According to r²SCAN on HSE06 geometries, the hydrogen–aluminum complex (H_i–Al_Hf) in o-HfO2 (Pca21) (charge +1, spin 1/2, about C1 symmetry, nucleus: O with 2 Hf at 2.04 to 2.13 Å and 1 O at 2.29 Å, with the most spin) (remark: a lower, rearranged state exists; the electron may be partly the host's own) has an eQV_zz/h at the ¹⁷O nucleus of -9.46 MHz and an integrated spin magnetization in the atom's Voronoi volume of 0.570 electrons. At the r²SCAN on HSE06 geometries level, Ca on Al's site next to a vacancy of O in alpha-Al2O3 (R-3c) (charge +2, spin 1/2, about C1 symmetry, nucleus: O with 4 Al at 1.87 to 2.01 Å, 2.52 Å from the atom with the most spin) shows an eQV_zz/h at the ¹⁷O nucleus of -0.98 MHz and an integrated spin magnetization in the atom's Voronoi volume of 0.123 electrons. According to r²SCAN on HSE06 geometries, the lanthanum–fluorine complex (LaHf–FO) in HfZrO4 (Pc) (polar orthorhombic phase, Hf and Zr in alternate (001) planes, charge +1, spin 1/2, on the O site with 1 Hf and 2 Zr at a mean 2.11 Å, about C1 symmetry, nucleus: O with 2 Hf at 2.03 to 2.15 Å and 1 Zr at 2.16 Å, 4.55 Å from the atom with the most spin) (remark: a lower, rearranged state exists) has an eQV_zz/h at the ¹⁷O nucleus of 1.18 MHz and an integrated spin magnetization in the atom's Voronoi volume of 0.030 electrons. At the r²SCAN on HSE06 geometries level, the oxygen–titanium complex (O_i–Ti_Ga) in monoclinic Ga2O3 (charge 0, spin 1/2, on the Ga site with 6 O at a mean 2.00 Å, about C1 symmetry, nucleus: O with 2 Ga at 1.88 to 1.94 Å, 1 Ti at 1.95 Å and 1 O at 1.97 Å, 1.97 Å from the atom with the most spin) (remark: this charge is never the stable one) shows an eQV_zz/h at the ¹⁷O nucleus of -2.18 MHz and an integrated spin magnetization in the atom's Voronoi volume of 0.310 electrons. At the DD-PBE0 on HSE06 geometries level, the vacancy–antimony complex (VGe–SbGe) in argutite (GeO2) (charge -2, spin 1/2, about C1 symmetry, nucleus: O with 2 Ge at 1.77 to 1.78 Å, 2.94 Å from the atom with the most spin) (remark: the sign means little, as η is near 1) shows an eQV_zz/h at the ¹⁷O nucleus of -6.97 MHz. At the r²SCAN on HSE06 geometries level, ruthenium on the zirconium site (RuZr) in baddeleyite (ZrO2) (charge +1, spin 3/2, about C1 symmetry, nucleus: O with 1 Ru at 1.87 Å and 2 Zr at 2.15 to 2.23 Å, 1.87 Å from the atom with the most spin) shows an eQV_zz/h at the ¹⁷O nucleus of -4.31 MHz and an integrated spin magnetization in the atom's Voronoi volume of 0.215 electrons. According to r²SCAN on HSE06 geometries, palladium on the tin site (PdSn) in rutile SnO2 (P42/mnm) (charge +1, spin 1/2, about C2v symmetry, nucleus: O with 1 Pd at 1.95 Å and 2 Sn at 2.10 Å, 3.9 Å from the atom with the most spin) (remark: the sign means little, as η is near 1) has an eQV_zz/h at the ¹⁷O nucleus of 5.48 MHz. At the r²SCAN on HSE06 geometries level, the nitrogen–gallium complex (NO–GaMg) in rock salt MgO (charge +1, spin 1/2, about C2v symmetry, nucleus: O with 6 Mg at 2.08 to 2.11 Å, 3.04 Å from the atom with the most spin, mean of 4 alike) shows an eQV_zz/h at the ¹⁷O nucleus of 0.15 MHz and an integrated spin magnetization in the atom's Voronoi volume of 0.007 electrons. According to r²SCAN on HSE06 geometries, Ag on Ti's site in rutile TiO2 (P42/mnm) (charge 0, spin 1/2, about D2h symmetry, nucleus: O with 3 Ti at 1.95 to 1.97 Å, 4.54 Å from the atom with the most spin, mean of 2 alike) (remark: this charge is never the stable one) has an eQV_zz/h at the ¹⁷O nucleus of 1.28 MHz and an integrated spin magnetization in the atom's Voronoi volume of 0.012 electrons. According to r²SCAN on HSE06 geometries, the magnesium–fluorine complex (MgTi–FO) in antiferrodistortive SrTiO3 (charge 0, spin 1/2, on the O site with 4 Sr and 2 Ti at a mean 2.49 Å, about C1 symmetry, nucleus: O with 2 Ti at 1.92 to 2.07 Å and 2 Sr at 2.62 to 2.72 Å, 2.57 Å from the atom with the most spin) (remark: this charge is never the stable one; some of the distortion may be the host's own) has an eQV_zz/h at the ¹⁷O nucleus of -2.61 MHz and an integrated spin magnetization in the atom's Voronoi volume of 0.157 electrons. According to r²SCAN on HSE06 geometries, the lanthanum–lanthanum complex (LaHf–LaHf) in hafnon (HfSiO4) (charge -1, spin 1/2, about C2h symmetry, nucleus: O with 1 Si at 1.62 Å, 1 Hf at 2.11 Å and 1 La at 2.45 Å, 2.98 Å from the atom with the most spin, mean of 4 alike) has an eQV_zz/h at the ¹⁷O nucleus of -3.61 MHz and an integrated spin magnetization in the atom's Voronoi volume of 0.011 electrons. According to r²SCAN on HSE06 geometries, zinc on the yttrium site (ZnY) in cubic Y2O3 (charge 0, spin 1/2, on the Y site with 6 O at a mean 2.28 Å, about C1 symmetry, nucleus: O with 4 Y at 2.26 to 2.37 Å, 2.79 Å from the atom with the most spin) (remark: a lower, rearranged state exists; the sign means little, as η is near 1) has an eQV_zz/h at the ¹⁷O nucleus of 1.39 MHz.